WC predicts that a (100) film of InBi (about 12 Å thick, with P for the outermost Bi) (remark: doubtful) has an electronic density of states near the Fermi level (within about 0.2 eV) of 0.252 states/eV per atom.

DFT-PBEsol predicts that a F(i)^× center in sanmartinite (zinc tungstate) (24-atom cell) has a total magnetization of the cell of 1 μ_B and a maximum site-projected spin moment of 0.561 μ_B.

DFT-PBEsol predicts that an ultrathin sheet of Br3I3Na2Re has an EA of 5.13 eV.

DFT (r2SCAN) gives a V(Ta)^× center (11-fold site) in Ge3Ta5 (space group Fmmm, no. 69) (32-atom cell, Ta-rich) a formation energy of 2.21 eV.

PBE+D3(BJ) predicts that an ultrathin sheet of ordered MoS1.5Se0.5 (space group Pmn21, no. 31) (2 layers) (remark: doubtful) has an EA of 4.61 eV.

DFT-PBEsol predicts that a Cu(Pd) center in As3Ba2BiPd4 (space group I4mm, no. 107) (25% Cu) has an electronic density of states near the Fermi level (within about 0.4 eV) of 0.374 states/eV per atom.

PBE+D3(BJ) predicts that an ultrathin sheet of AsBrCuZn (space group R3m, no. 160) (4 layers) has an electronic density of states near the Fermi level (within about 0.2 eV) of 0.250 states/eV per atom.

r2SCAN+D3(BJ)-ATM predicts that a (111) slab of cesium tin(IV) iodide (Cs2SnI6) (space group Fm-3m, no. 225) (13.3 Å film) has an IP of 5.87 eV. Experiment gives Cs2SnI6 (Fm-3m) an ionisation energy of 5.92 eV (approximate value, X-ray photoelectron spectroscopy).

DFT-PBE predicts that boron phosphide (BP) (space group Fm-3m, no. 225) has an electronic density of states near the Fermi level (within about 0.4 eV) of 0.343 states/eV per atom.

DFT-PBEsol gives tungsten trioxide (WO3) (space group P4/mmm, no. 123) (under -1% of biaxial strain in the (001) plane) an a-axis length of 3.763 angstrom and a c of 3.815 angstrom.

DFT-PBE gives a La(Ba) center in Ba2CaS6W (space group I4/m, no. 87) (1 in 6) (remark: doubtful) a total magnetization of the cell of 0.320 μ_B and a maximum site-projected spin moment of 0.093 μ_B.

DFT-PBE predicts that the AlAsIn2Sb2 (11-20) surface (space group P3m1, no. 156) (4.5 Å film) has a mean nearest-neighbour distance of 2.645 angstrom, a slab thickness d between the centres of the outermost atoms of 3.142 angstrom and a closest atom–atom distance of 2.625 angstrom.

DFT-PBE predicts that ordered Hf0.5Zr0.5N (space group P3m1, no. 156) has an electronic density of states near the Fermi level (within about 0.4 eV) of 0.326 states/eV per atom.

DFT-PBE gives D03 triiron aluminide a magnetization M of 1.50 Bohr magnetons per atom. As measured, it has a saturation moment per atom of 1.3 μB.

DFT-PBE gives a (110) slab of tantalum pentoxide (Ta2O5) (space group Cmmm, no. 65) (7.4 Å film) an EA of 3.88 eV. Experiment gives Ta2O5 (phase not stated) an electron affinity of 3.3 eV.

RPBE gives the (110) surface of VCo2Si (space group Fm-3m) (4.0 Å film) (remark: doubtful: it includes the strain energy of another functional's geometry) a surface formation energy of 1.95 J/m2.

AM05 gives a Ga(Ge) center (site 2 of 2) in GeSi5 (space group P3m1, no. 156) (1 in 6) a calculated electronic gap between occupied and empty levels of 0.000 eV.

DFT-PBEsol predicts that a (11-20) thin film of bismuth antimonide (BiSb) (about 9 Å thick) has an EA of 4.08 eV.

DFT-PBEsol gives AgAl4Ga2Hf4Zn (space group P-1, no. 2) a mean interatomic distance between gallium and its 6 nearest neighbouring atoms of 2.618 angstrom.

DFT-PBEsol predicts that a (111) slab of cuprite (cuprous oxide) (7.4 Å film) has a mean nearest-neighbour distance of 1.841 angstrom, a slab thickness d between the centres of the outermost atoms of 6.209 angstrom and a closest atom–atom distance of 1.825 angstrom.

vdW-DF-cx predicts that an ultrathin sheet of scandium(III) telluride (Sc2Te3) (space group R-3m, no. 166) (1 layer) has an IP of 5.23 eV.

SevenNet-0 (machine-learned potential) gives F substituting for O (next to 2 Al, 1 Ga and 1 Zn) in Zn2GaAl3O8 (space group R-3m) (1 in 16) an energy of substitution of 1.13 eV.

SCAN predicts that the (11-20) surface of Ga2AlAsSb2 (space group P3m1) (8.5 Å film) has an EA of 4.00 eV.

DFT (LDA) predicts that WMoN2 (space group P63/mmc) has an electronic density of states near the Fermi level (within about 0.2 eV) of 0.337 states/eV per atom.

DFT (r2SCAN) predicts that a C(Ge)^× center (site 2 of 2) in C2GePb (space group P3m1, no. 156) (32-atom cell, from the pure elements) (remark: doubtful: it includes the strain energy of another functional's geometry) has a formation energy of 3.50 eV.

DFT-PBEsol gives Ag substituting for Cd (site 1 of 3) in Cd3ZnSe4 (space group P3m1) (1 in 12) an energy of substitution of 1.60 eV.

DFT-PBEsol gives an O(N) center (site 2 of 4) in ordered Ge1.5Si1.5N4 (space group C2, no. 5) (1 in 16) an a-axis length of 9.352 angstrom, a b-axis lattice constant of 6.719 angstrom, a c of 6.530 angstrom, a mean dopant-site bond length (CN = 3) of 1.925 angstrom and a per-atom volume change ΔV/V0 of 1.703 %.

DFT-PBE predicts that ordered Zr0.5Ti0.5O2 (space group P21, no. 4) has a mean atomic volume of 10.9 A^3/atom.

DFT (r2SCAN) predicts that Al3Ga2N6Sc (space group C2/m, no. 12) has an E_form of -1.10 eV per atom.

DFT (r2SCAN) gives a vanadium dopant on a W site in Mo2N5TaW2 (space group P-6m2, no. 187) (1 in 8) an electronic density of states near the Fermi level (within about 0.4 eV) of 0.479 states/eV per atom.

PET-OMat-S (machine-learned potential) gives CuNi3Zn4 (space group I4/mmm, no. 139) an isotropic aggregate VS of 2.551 km s⁻¹ and a Debye temperature from elastic constants of 369.5 K.

rev-vdW-DF2 predicts that W2SeTe3 (space group Pm) has an E_form of -0.13 eV per atom.